Computed values

MgCd2CuO4 (Cmmm) by SOGGA -> net magnetic moment μ 0.12 μ_B/atom
Mn-Al compound MnAl, (100) slab, slab thickness of about 8 Å, indexed in the ordered cell, Al atoms nearest the surface replaced with In by MS-PBEl -> net magnetic moment μ 1.39 μ_B/atom